First-principles data

Task: estimate the DFT (r2SCAN) result for Y3Ni2 (Cmmm).
Answer: electrons per atom (filled shells, Y 4d) 2.1, band centre from the Fermi level (filled shells, Y 4d) -1.66 eV, electrons per atom (filled shells, Ni 3d) 8.9 and band centre from the Fermi level (filled shells, Ni 3d) -1.87 eV

Q: What does DFT (r2SCAN) give for Ni$_{2}$Pt (P$\bar{1}$)?
A: The states at the Fermi level per eV per atom of its element (Ni 3d) is 1.33 and the states at the Fermi level per eV per atom of its element (Pt 5d) is 0.59.

Q: What does DFT (r2SCAN) give for BaPdAgGe$_{2}$ (I$\bar{4}$m2)?
A: The bulk modulus is 73 GPa.

Task: estimate the DFT (r2SCAN) result for PtIn (P6$_{3}$/mmc).
Answer: mean Bader charge (Pt) -0.89 e and mean Bader charge (In) 0.89 e

Task: estimate the DFT (r2SCAN) result for Ca2Ni6SiB (R-3m).
Answer: nearest neighbours (Ni–B) 1.95 Å, nearest neighbours (Ni–Si) 2.31 Å and nearest neighbours (Ca–Ni) 2.91 Å

Q: What does r2SCAN+rVV10 give for Na$_{3}$BaSr$_{2}$Sb$_{2}$As (Amm2)?
A: The electron mass (along a) is 0.20 m_e, the electron mass (along c) is 0.69 m_e and the electron mass (along b) is 0.87 m_e.

Task: estimate the DFT (r2SCAN) result for BaPbSn (P3m1).
Answer: field gradient Vzz (Ba) 2.91 ×10²¹ V/m², field gradient's asymmetry (Ba) 0.00, quadrupole coupling size (Ba) 16.6 MHz, highest NQR line (Ba) 8.30 MHz, field gradient Vzz (Pb) -12.3 ×10²¹ V/m² and field gradient's asymmetry (Pb) 0.00

Task: estimate the DFT (r2SCAN) result for PtAgAu2 (Cm).
Answer: plasma frequency 6.55 eV, rms Fermi velocity 8.98 ×10⁵ m/s, resistivity times mean free path 10.6 ×10⁻¹⁶ Ω m², lowest plasma frequency 6.03 eV, highest plasma frequency 7.07 eV and resistivity times mean free path along best axis 8.40 ×10⁻¹⁶ Ω m²

Q: What does r2SCAN+U give for CuZnIrO$_{4}$ (Imma)?
A: The sizes of spin moments (with spin-orbit coupling, Cu) is 0.65 μB.

Q: What does DFT (r2SCAN) give for CaPdAuGe$_{2}$ (I$\bar{4}$m2)?
A: The bulk modulus is 92 GPa.

Q: What does DFT (r2SCAN) give for Hf$_{3}$Ti$_{3}$Ge$_{2}$Si (P$\bar{6}$2m)?
A: The formation energy is -0.8 eV/atom.

Q: What does hybrid DFT (HSE06) give for Ra$_{2}$YbRuO$_{6}$ (Fm$\bar{3}$m)?
A: The calculated band gap is 2.2 eV.

Q: What does r2SCAN+rVV10 give for La$_{4}$Sb$_{2}$AsN$_{2}$ (C2/m)?
A: The colour CIELAB (L*) is 59, the colour CIELAB (a*) is 0.00, the colour CIELAB (b*) is -6 and the colour CIELAB (C*) is 6.

Q: What does DFT (r2SCAN) give for SrSnO3 (Imma)?
A: The electrons per atom (filled shells, Sn 5s) is 0.6, the band centre from the valence band top (filled shells, Sn 5s) is -6.54 eV, the electrons per atom (filled shells, Sn 5p) is 0.9, the band centre from the valence band top (filled shells, Sn 5p) is -3.66 eV, the electrons per atom (filled shells, O 2p) is 5.2 and the band centre from the valence band top (filled shells, O 2p) is -1.69 eV.

Q: What does r2SCAN+U give for MnRhO$_{4}$ (I4$_{1}$md)?
A: The field gradient Vzz (Mn) is 2.32 ×10²¹ V/m², the field gradient's asymmetry (Mn) is 0.56, the quadrupole coupling size (Mn) is 18.5 MHz, the highest NQR line (Mn) is 5.25 MHz, the field gradient Vzz (Rh) is -7.35 ×10²¹ V/m² and the field gradient's asymmetry (Rh) is 0.21.

Q: What does r2SCAN+rVV10 give for RbLaSnS4 (P21/m)?
A: The electron mass (along b) is 0.50 m_e, the electron mass (at 6° from a) is 0.85 m_e and the electron mass (at 6° from the normal to the ab plane) is 5.3 m_e.